DFT results

| Compound | Space group | Case | Method | Mean distance to the nearest neighbour [Å] | Distance between the film's outermost nuclei [Å] | Shortest distance between two atoms [Å] |
|---|---|---|---|---|---|---|
| (010) WIrO$_4$ surface | Cmmm | 6.7 Å thick film | PBEsol | 1.964 | 6.022 | 1.944 |